First-principles data

In₂ZnSe₄ [P2₁/m]; derived from a calculation of effective masses (r2SCAN on HSE06+D3's structure, without spin-orbit coupling); average in-plane electron effective mass (r2SCAN) 0.14 m0
Ni₃Cs₂Se₄ [Fmmm]; r2SCAN+rVV10; magnetic moment per atom 0.0 Bohr magnetons per atom